{"compound": "GeNiPdSi", "space_group": "Pmc2₁", "system": "(010) slab, thickness t = 17.8 Å", "method": "r2SCAN", "mean distance to the nearest neighbour [Å]": 2.359, "distance between the film's outermost nuclei [Å]": 16.71, "shortest distance between two atoms [Å]": 2.295}
{"compound": "Sc3O", "space_group": "P63/mcm", "system": "neutral C interstitial, 24-atom cell", "method": "HSE06", "density of states within about 0.4 eV of the Fermi level [states/eV per atom]": 0.687}
{"compound": "C₂TeY₄", "system": "(11-20)-cut slab, thickness ≈ 7 Å, indices referred to the ordered cell, S substituted for the outermost Te", "method": "PBEsol", "work function [eV]": 2.72}
{"compound": "CeInPt₄", "space_group": "F-43m", "method": "r2SCAN+rVV10", "volume [Å³ per atom]": 18.2}
{"compound": "Pd₈SbZn₂", "space_group": "C2/m", "system": "(110) slab, thickness t = 11.6 Å", "method": "r2SCAN", "mean distance to the nearest neighbour [Å]": 2.587, "distance between the film's outermost nuclei [Å]": 11.12, "shortest distance between two atoms [Å]": 2.515}
{"compound": "Au₃InMg₂Y₃", "space_group": "Amm2", "method": "r2SCAN", "density of states within about 0.2 eV of the Fermi level [states/eV per atom]": 0.648}
{"compound": "Pb₇S₃Se₃Te", "space_group": "Cm", "system": "Na on the Pb site (Na_Pb) (site 2 of 7), site fraction 1/21", "method": "r2SCAN+rVV10", "calculated widest gap near the Fermi level [eV]": 0.676, "calculated gap between filled and empty levels [eV]": 0.000}
{"compound": "LaLu₅Nb₂O₁₄", "space_group": "C2/m", "method": "SevenNet-0 (machine-learned potential)", "shear modulus (Hill average) [GPa]": 70.28, "Young's modulus (Hill average) [GPa]": 180.6, "highest zone-centre vibration of the computed cell [cm⁻¹]": 838.7, "Poisson's ratio (Hill average)": 0.285, "longitudinal speed of sound in a polycrystal [km/s]": 5.322, "transverse speed of sound in a polycrystal [km/s]": 2.919}